{"compound": "rutile titanium(IV) oxide", "space_group": "P42/mnm, tetragonal", "system": "phosphorus substitutional on oxygen (P_O), 1/16 substitution", "method": "PBE+U", "largest spin moment on one atom [μB]": 0.629}
{"compound": "SrCaN", "space_group": "P2/m", "system": "(110) surface, 6.3 Å film", "method": "PBEsol", "surface energy [J/m2]": 0.6}
{"compound": "ordered W0.5Mo0.5S1.25Se0.75", "system": "iodine substitutional on selenium (I_Se) (site 2 of 3) in a sheet, 16.7% I substitution", "method": "HSEsol", "remark": "doubtful", "electron affinity [eV]": 3.6}
{"compound": "orthorhombic nickel monogermanide(001) surface", "system": "11.5 Å thick layer", "method": "r²SCAN+rVV10", "density of states within about 0.2 eV of the Fermi level [states/eV per atom]": 0.425}
{"compound": "trigonal HfZr2CN2", "space_group": "P-3m1, trigonal", "method": "PBEsol", "density of states within about 0.2 eV of the Fermi level [states/eV per atom]": 0.283, "shear modulus (Hill average) [GPa]": 175.4, "Young's modulus (Hill average) [GPa]": 428.9, "elastic constant C11 [GPa]": 485.6, "elastic constant C12 [GPa]": 133.7, "elastic constant C13 [GPa]": 159.2}
{"compound": "monoclinic TaWGe2Si2(100) surface", "space_group": "C2/m, monoclinic", "system": "16.4 Å thick layer", "method": "PBE", "mean distance to the nearest neighbour [Å]": 2.658, "distance between the film's outermost nuclei [Å]": 15.11, "shortest distance between two atoms [Å]": 2.555}
{"compound": "Ti2CSi", "space_group": "P21/m", "method": "PBE", "shortest distance between two atoms [Å]": 2.092}
{"compound": "CaZrTa2O8", "space_group": "C2", "method": "PBE", "calculated widest gap near the Fermi level [eV]": 3.589, "calculated gap between filled and empty levels [eV]": 3.589}
{"compound": "rhombohedral CdHfO3 (cadmium hafnate)", "space_group": "R3c, rhombohedral", "system": "(11-20) face, 11.0 Å thick layer", "method": "r²SCANh", "ionization potential [eV]": 7.1}
{"compound": "TiHfCN", "space_group": "R3m", "system": "(11-20) surface, 6.3 Å film", "method": "r²SCAN+SOC", "remark": "doubtful", "density of states within about 0.2 eV of the Fermi level [states/eV per atom]": 0.370}
{"compound": "SrH2 (strontium dihydride)", "system": "(001) film, t ≈ 14 Å, outermost H atoms replaced with Br", "method": "PBE+D3(BJ)", "ionization potential [eV]": 5.9}
{"compound": "rhombohedral SrHfCO(11-20) surface", "space_group": "R3m, rhombohedral", "system": "3.4 Å thick layer", "method": "HSE06@PBE", "electron affinity [eV]": 2.0}
{"compound": "α′-digallium trisulfide", "space_group": "Cc, monoclinic", "system": "neutral vacancy on the sulfur sublattice (V_S) (site 2 of 3), 30-atom supercell, Ga-rich conditions", "method": "PBE", "formation energy [eV]": 1.6}
{"compound": "GeBiTe2", "space_group": "R-3m", "system": "(11-20) surface, 4.1 Å film", "method": "BLYP", "remark": "doubtful: it includes the strain energy of another functional's geometry", "surface energy [J/m2]": 0.0}
{"compound": "TiSSe", "space_group": "P3m1", "system": "sheet, 1 layer", "method": "PBE+D3(BJ)", "remark": "doubtful", "work function [eV]": 5.5}
{"compound": "tetragonal ordered Hf0.5Zr0.5Ge0.5Si0.5O4", "space_group": "I-4, tetragonal", "method": "r²SCAN+rVV10", "electron effective mass [m_e]": 2.24}
{"compound": "NaCl-type caesium iodide", "system": "neutral vacancy on the cesium sublattice (V_Cs), 32-site supercell", "method": "PBEsol", "calculated widest gap near the Fermi level [eV]": 3.952, "calculated gap between filled and empty levels [eV]": 0.000, "measured": "undoped CsI (phase not stated): band gap 6.2 eV (Tl-activated, approximate)"}
{"compound": "BiSb3Se2Te4", "space_group": "Cm", "system": "neutral Bi-on-Se antisite (6-fold site), 30-atom cell", "method": "LAK", "remark": "doubtful: the moment doesn't fit the electron count, so bands are partly filled on this k-mesh", "net spin moment of the cell [μB]": 0.778, "largest spin moment on one atom [μB]": 0.124}
{"compound": "orthorhombic CoPtGeSi", "space_group": "Pmc21, orthorhombic", "method": "r2SCAN", "volume [Å³/atom]": 14}
{"compound": "orthorhombic ordered AlAs0.5P0.5(010) surface", "space_group": "Pmc21, orthorhombic", "system": "20.4 Å thick layer", "method": "r2SCAN", "remark": "doubtful: it includes the strain energy of another functional's geometry", "surface energy [J/m2]": 0.8}
{"compound": "tetragonal ordered Sn0.5Si0.5O2(100) surface", "space_group": "P-421m, tetragonal", "system": "9.1 Å thick layer", "method": "RPBE", "electron affinity [eV]": 5.4}
{"compound": "defect stannite zinc gallium sulfide(101) surface", "system": "4.6 Å thick layer", "method": "HSE06+D4", "calculated band gap [eV]": 3.2}
{"compound": "monoclinic VMo3Te4S4", "space_group": "Pm, monoclinic", "method": "vdW-DF-cx", "remark": "doubtful: it includes the strain energy of another functional's geometry", "formation energy [eV/atom]": -0.6}
{"compound": "Sn3Se2Te", "space_group": "P-3m1", "system": "As substituting for Te, 1 in 4", "method": "revTPSS", "remark": "doubtful: it includes the strain energy of another functional's geometry", "substitution energy [eV]": 0.6}
{"compound": "TaC (tantalum(IV) carbide)", "system": "(001) film, thickness ≈ 11 Å", "method": "PBEsol", "density of states within about 0.2 eV of the Fermi level [states/eV per atom]": 0.353}
{"compound": "LiAsSe2", "space_group": "C2/m", "system": "(110) surface, 10.9 Å film", "method": "PBEsol", "mean distance to the nearest neighbour [Å]": 2.461, "distance between the film's outermost nuclei [Å]": 8.429, "shortest distance between two atoms [Å]": 2.338}
{"compound": "monoclinic V2TaMoC4", "space_group": "C2/m, monoclinic", "method": "PBEsol", "volume [Å³/atom]": 10}
{"compound": "hexagonal TiN (titanium(III) nitride)", "space_group": "P63/mmc, hexagonal", "method": "PBEsol", "density of states within about 0.4 eV of the Fermi level [states/eV per atom]": 0.373}
{"compound": "ZrPtS2Se2", "system": "chlorine substitutional on selenium (Cl_Se) (next to 1 Pt and 2 Zr) in a sheet, 8.33% Cl substitution", "method": "r2SCAN", "remark": "doubtful: the moment doesn't fit the electron count, so bands are partly filled on this k-mesh", "net spin moment of the cell [μB]": 0.500, "largest spin moment on one atom [μB]": 0.101}
{"compound": "MnP-type platinum monosilicide(010) surface", "system": "9.1 Å thick layer", "method": "PW91", "density of states within about 0.2 eV of the Fermi level [states/eV per atom]": 0.374}
{"compound": "orthorhombic ordered Sn0.5Ge0.5Se", "space_group": "Pmc21, orthorhombic", "system": "neutral antisite germanium on the tin sublattice (Ge_Sn), pure-element reservoirs, 32-atom supercell", "method": "SevenNet-0 (machine-learned potential)", "remark": "doubtful: it includes the strain energy of another functional's geometry", "formation energy [eV]": 0.5}
{"compound": "tetragonal IrCo2Ga3", "space_group": "P4/mmm, tetragonal", "method": "PBEsol", "lowest optical phonon at the zone centre (negative if imaginary) [cm⁻¹]": 84.18}